First-principles data

Formula; Case; Theory; Remark; Quadrupole coupling C_Q of ⁶⁷Zn [MHz]
a-InGaZnO4 (cooling rate 270 K/ps); "Zn atom (bonded to 5 O; 2.84 Å from the defect) at interstitial H (charge -1; as H on metal; nearest metals Ga at 1.6 Å, Zn at 2.5 Å, Zn at 2.8 Å, Ga at 3.1 Å and Ga at 3.2 Å)"; LAK on r2SCAN geometries; "such values missed their lab check; a learned potential made the glass; usually not the lowest form at this charge"; -24.7
amorphous mixed oxide of indium, gallium and zinc in the atomic proportions 3:1:2; Zn atom (bonded to 4 O at 1.90 to 2.04 Å), defect-free, quenched sample 7; r2SCAN with semicore states; "such values missed their lab check; a learned potential made the glass"; 15.1